Computed values

Within ωB97X-D3(BJ), the transition state of the gas-phase protolysis Si(CH3)3(N(CH3)2) + CH3SH → Si(CH3)2(N(CH3)2)(SCH3) + CH4 (along the singlet reaction coordinate) is found to have a H···C separation in the nascent bond of 1.28 Å and a Mayer bond index for the forming H-C bond of 0.48.

the gas-phase complex formed between Ti(CH3)Cl3 and (CH3)3CNH2 before protolysis releases CH4 and leaves Ti((CH3)3CNH)Cl3 (spin multiplicity 1) was studied in ωB97X-D3(BJ), where its H–C distance (bond formed in the reaction) equals 2.54 Å and its H-C Mayer bond order (bond formed by the reaction) equals 0.00.

Within ωB97X-D3(BJ), the transition state of the gas-phase protolysis Ru(C2H5)Cp(CO)2 + PH3 → Ru(C2H5)(PH2)(CO)2 + CpH (along the singlet reaction coordinate) is found to have a H···C separation in the nascent bond of 1.35 Å and a Mayer bond index for the forming H-C bond of 0.49.